First-principles data

We ran MACE-MPA-0 (machine-learned potential) on MgIn2HfO6 (P-3m1) and found that its formation enthalpy is -2.35 eV atom⁻¹. When Sr2HfSnO6 (I4/m) is calculated with WC, the formation enthalpy is -3.06 eV atom⁻¹. We ran DFT (r2SCAN) on TaGe (Fm-3m) and found that its formation enthalpy is 0.10 eV atom⁻¹. We ran MACE-MPA-0 (machine-learned potential) on antimony sulfide (Sb2S3) (C2/m) (remark: doubtful: it includes the strain energy of another functional's geometry) and found that its formation enthalpy is -0.19 eV atom⁻¹. As measured, Sb2S3 (Pnma) has a formation enthalpy of -36 kcal/mol (298 K).